Computed values

monoclinic NbMo3S3Se5 (space group Cm, No. 8), neutral missing sulfur atom (VS) (next to 3 Mo), 24-atom cell, from the pure elements
functional: r2SCAN meta-GGA
remark: doubtful: it includes the strain energy of another functional's geometry
formation enthalpy: 3.37 eV

orthorhombic UCdO4 (space group Cmmm, No. 65), neutral missing cadmium atom (VCd), 24-atom cell, from the pure elements
functional: r2SCAN meta-GGA
formation enthalpy: 6.10 eV

Zn2SiGeP4 (space group I-4), neutral Zn-on-Ge antisite, 40-atom cell, from the pure elements
functional: GGA-PBEsol
formation enthalpy: 1.25 eV

monoclinic Y3Ir7Ni2 (space group C2/m, No. 12), neutral missing iridium atom (VIr) (7-fold site), 36-atom cell, from the pure elements
functional: HSE06 hybrid DFT
remark: doubtful: it includes the strain energy of another functional's geometry
formation enthalpy: 2.04 eV